Formula; Space group; Case; Theory; Remark; Result
Ta2TiZrSi8; Pmm2; Nb dopant on a Ta site (site 2 of 2), 1 out of 8; r2SCAN; -; "lattice constant a 3.571 Å; lattice constant b 3.596 Å; lattice constant c 14.14 Å; mean distance from the doped site to its 10 nearest neighbours 2.717 Å; change in volume per atom 0.068 %"
Co8WNbTa2; P3m1; neutral interstitial C, simulation box of 36 atoms; HSE06; -; "density of states within about 0.4 eV of the Fermi level 0.412 states/eV per atom; spin polarisation near the Fermi level 16.86 %; net spin moment of the cell 50.74 μB; largest spin moment on one atom 2.201 μB"
Fe5B2Si; I4/mcm; -; PBEsol+DMFT; -; "largest lasting moment of a d shell in the paramagnet 1.142 μB; largest instantaneous moment of a d shell 2.029 μB"
AlTa4S8; F-43m; vanadium dopant on a Ta site, 25% V-doped; PBEsol; -; "lattice constant a 9.797 Å; mean distance from the doped site to its 9 nearest neighbours 2.574 Å; change in volume per atom -2.575 %"
AgSr4; Pm-3m; neutral interstitial H, simulation box of 35 atoms; PBEsol; -; density of states within about 0.4 eV of the Fermi level 0.946 states/eV per atom
Ru5Mo3; P-6m2; -; HISS; -; calculated band gap 0.00 eV
Cd3Se2Te; Fdd2; S dopant on a Se site (site 2 of 3), 1 out of 8; r2SCAN; -; substitution energy -0.08 eV
ScInN2; Pmc21; Zr substituting for Sc, 1 in 8; LDA; -; "calculated widest gap near the Fermi level 1.659 eV; calculated gap between filled and empty levels 0.000 eV"
Bi2NiF8; -; sheet; r2SCAN; -; largest spin moment on one atom 1.751 μB
Zn2Ba2O2SeTe (11-20); P3m1; 4.2 Å thick film; HSE06; -; calculated smallest direct gap 3.439 eV
Ge10Si3C3; P3m1; neutral Si-site vacancy (next to 4 Ge), supercell size: 48 atoms, reference: pure elements; LDA; doubtful: it includes the strain energy of another functional's geometry; formation energy 0.94 eV
AlAuS2 (110); P2/c; 15.7 Å thick film; HISS; -; ionization potential 7.11 eV
B2 PdCu; Pm-3m; Cr substituting for Cu, 1 in 16; r2SCAN+rVV10; -; "spin polarisation near the Fermi level 13.90 %; net spin moment of the cell 3.049 μB; largest spin moment on one atom 3.088 μB"
Al3CuAg; I4mm; -; PBEsol; -; density of states within about 0.2 eV of the Fermi level 0.341 states/eV per atom
Zr6C3N; C2; -; r2SCAN; -; "mean distance from N to its 6 nearest neighbours 2.309 Å; mean distance from C to its 6 nearest neighbours 2.317 Å"
GeBi2S4; R-3m; sheet, 2 ML; r2SCAN+rVV10; -; "mean distance to the nearest neighbour 2.720 Å; height between the outermost atoms 22.30 Å; mean spacing of the layers 12.56 Å"
RbCs2I3; Immm; -; HSE12s; -; calculated band gap 4.80 eV
tetragonal YC2; I4/mmm; P dopant on a C site, 1 out of 16; r2SCAN+SOC; -; substitution energy 0.70 eV
Ni2PdFe2; P4/mbm; -; TASK; -; "density of states within about 0.2 eV of the Fermi level 0.428 states/eV per atom; spin polarisation near the Fermi level -40.44 %; largest spin moment on one atom 3.278 μB"
YRhBi2; P4/nmm; -; BEEF-vdW; -; calculated band gap 0.00 eV
ε-Al8Fe5; -; Co dopant on an Al site (11-fold site), 1 out of 16; r2SCAN; -; "density of states within about 0.4 eV of the Fermi level 0.432 states/eV per atom; spin polarisation near the Fermi level -54.58 %; net spin moment of the cell 19.89 μB; largest spin moment on one atom 2.599 μB"
Ba5Se4Te (100); Immm; 9.4 Å thick film; BEEF-vdW; -; calculated smallest direct gap 1.718 eV
Sc4CSeS2; I4/mmm; -; PET-OMat-S (machine-learned potential); -; "shear modulus (Hill average) 64.34 GPa; Young's modulus (Hill average) 158.7 GPa; elastic constant C11 230.7 GPa; elastic constant C12 35.83 GPa; elastic constant C13 38.02 GPa; elastic constant C33 209.0 GPa"
CoPt2Pd; P4/mmm; (110) surface, 5.7 Å film; PBEsol; -; "density of states within about 0.2 eV of the Fermi level 1.385 states/eV per atom; spin polarisation near the Fermi level -33.74 %; largest spin moment on one atom 2.057 μB"